Computed values

| compound | case | method | remark | result |
|---|---|---|---|---|
| hydroxylated MgO(111), with 13.1 bridging OH per nm², after adsorbing 4.4 HCl per nm² | reaction HCl(g) → HCl(surface, split or whole), 0.92 nm² cell | RPBE//r2SCAN+rVV10 | not checked against measurements; a rebuilt layer, which a real surface needn't reach | coverage-averaged reaction energy, 0 → this coverage -0.37 eV; mean differential reaction energy over the coverage step from 2.2 per nm² to this coverage -0.22 eV |
| Br-adsorbed Si(111) (θ = 2.6 Br/nm², clean starting surface: 2×2 with adatoms and rest atoms) | reaction 1/2 Br2(g) → Br(surface), cell area 1.53 nm² | HSE06//r2SCAN+rVV10 | r2SCAN+rVV10 missed its lab check on metals | coverage-averaged reaction energy, 0 → this coverage -2.32 eV; mean differential reaction energy over the coverage step from 1.3 per nm² to this coverage -2.37 eV |
| fluorinated monoclinic ZrO2(001), with 7.5 bridging F per nm², after replacing 1.9 O per nm² by 2 F each | reaction O(surface) + 2 HF(g) → 2 F(surface) + H2O(g), 1.07 nm² cell | RPA@PBEsol//r2SCAN+rVV10 | not checked against measurements; a rebuilt layer, which a real surface needn't reach | coverage-averaged reaction energy, 0 → this coverage -1.54 eV |
| initially bare Ag(100), after adsorbing 12.0 F per nm² | reaction 1/2 F2(g) → F(surface), 1.33 nm² cell | r2SCAN+rVV10 | this method missed its lab check; a rebuilt layer, which a real surface needn't reach | coverage-averaged reaction energy, 0 → this coverage -2.72 eV; mean differential reaction energy over the coverage step from 9.0 per nm² to this coverage -2.34 eV |
| H-covered 4H-SiC(000-1) face (H:C = 1:1 in the top layer) after 12.2 H per nm² are replaced by I | reaction H(surface) + HI(g) → I(surface) + H2(g), cell area 0.98 nm² | r2SCAN+rVV10 | this method missed its lab check on metals; a rebuilt layer, which a real surface needn't reach; on the hexagonally stacked one of this polytype's two terraces | coverage-averaged reaction energy, 0 → this coverage 1.74 eV; mean differential reaction energy over the coverage step from 9.2 per nm² to this coverage 1.88 eV |
| GaN(10-10) from a bare start, with 2.0 N per nm² substituted, each by 3 F | reaction N(surface) + 3/2 F2(g) → 3 F(surface) + 1/2 N2(g), cell area 0.99 nm² | RPBE//r2SCAN+rVV10 | not checked against measurements | coverage-averaged reaction energy, 0 → this coverage -10.60 eV |
| initially bare GaAs(110), after adsorbing 8.9 F per nm² | reaction 1/2 F2(g) → F(surface), 1.35 nm² cell | r2SCAN+rVV10 | this method missed its lab check on metals; a rebuilt layer, which a real surface needn't reach | coverage-averaged reaction energy, 0 → this coverage -3.55 eV; mean differential reaction energy over the coverage step from 5.9 per nm² to this coverage -3.44 eV |
| TiO2-terminated tetragonal SrTiO3(001), initially clean, with 9.9 HCl nm⁻² adsorbed | reaction HCl(g) → HCl(surface, split or whole), cell area 1.21 nm² | HSE06//r2SCAN+rVV10 | not checked against measurements; a rebuilt layer, which a real surface needn't reach | coverage-averaged reaction energy, 0 → this coverage -1.09 eV; mean differential reaction energy over the coverage step from 7.4 per nm² to this coverage -0.36 eV |
| surface-aminated monoclinic HfO2(001) with 3.8 × 10¹⁴ bridging NH2/cm² and 3.8 × 10¹⁴ bridging OH/cm², after adsorption of 3.8 × 10¹⁴ HF/cm² | reaction HF(g) → HF(surface, split or whole), cell area 1.05 nm² | HSE06//r2SCAN+rVV10 | not checked against measurements; a rebuilt layer, which a real surface needn't reach; the starting surface has a lower form | coverage-averaged reaction energy, 0 → this coverage -2.01 eV; mean differential reaction energy over the coverage step from 1.9 per nm² to this coverage -1.95 eV |
| Ge(110)–H (one H per surface Ge) after uptake of 26.5 O per nm² | reaction 1/2 O2(g) → O(surface), cell area 1.36 nm² | rev-vdW-DF2//r2SCAN+rVV10 | r2SCAN+rVV10 missed its lab check on metals; a rebuilt layer, which a real surface needn't reach | coverage-averaged reaction energy, 0 → this coverage -2.51 eV; mean differential reaction energy over the coverage step from 17.7 per nm² to this coverage -2.30 eV |
| rearranged bare-surface C54-TiSi2(001) with 7.7 N atoms per nm² adsorbed | reaction N(g) → N(surface), cell area 1.57 nm² | RPBE//r2SCAN+rVV10 | not checked against measurements; a rebuilt layer, which a real surface needn't reach | coverage-averaged reaction energy, 0 → this coverage -6.00 eV |
| α-quartz SiO2(0001) with 9.7 F per nm², after replacing 2.8 O per nm² by 2 F each | reaction O(surface) + F2(g) → 2 F(surface) + 1/2 O2(g), cell area 1.44 nm² | r2SCAN+rVV10 | not checked against measurements | coverage-averaged reaction energy, 0 → this coverage -3.97 eV |
| I-covered Au(100) at a coverage of 8.9 I atoms/nm², starting from the clean surface | reaction 1/2 I2(g) → I(surface), cell area 1.34 nm² | RPBE//r2SCAN+rVV10 | r2SCAN+rVV10 missed its lab check; a rebuilt layer, which a real surface needn't reach | coverage-averaged reaction energy, 0 → this coverage -0.34 eV; mean differential reaction energy over the coverage step from 5.9 per nm² to this coverage 0.09 eV |
| initially bare Nb(110), after adsorbing 19.6 S per nm² | reaction H2S(g) → S(surface) + H2(g), 0.92 nm² cell | RPBE//r2SCAN+rVV10 | r2SCAN+rVV10 missed its lab check; a rebuilt layer, which a real surface needn't reach | coverage-averaged reaction energy, 0 → this coverage -1.77 eV |
| originally bare (0001) face of alpha-Al2O3 with 2.9 oxygen atoms removed per square nanometer and 2 Cl put in place of each | reaction O(surface) + Cl2(g) → 2 Cl(surface) + 1/2 O2(g), cell area 1.37 nm² | rev-vdW-DF2//r2SCAN+rVV10 | not checked against measurements; a rebuilt layer, which a real surface needn't reach | coverage-averaged reaction energy, 0 → this coverage -0.93 eV |
| initially bare ZrN(100), after adsorbing 7.2 O per nm² | reaction 1/2 O2(g) → O(surface), 0.84 nm² cell | RPBE//r2SCAN+rVV10 | not checked against measurements; a rebuilt layer, which a real surface needn't reach; the slab may be too thin | coverage-averaged reaction energy, 0 → this coverage -3.72 eV; mean differential reaction energy over the coverage step from 4.8 per nm² to this coverage -3.67 eV |
| initially unpassivated InP(110) with iodine adsorbed to an areal density of 12.2 atoms/nm² | reaction I(g) → I(surface), cell area 1.47 nm² | rev-vdW-DF2//r2SCAN+rVV10 | r2SCAN+rVV10 missed its lab check on metals; a lower structure may exist; a rebuilt layer, which a real surface needn't reach | coverage-averaged reaction energy, 0 → this coverage -2.03 eV |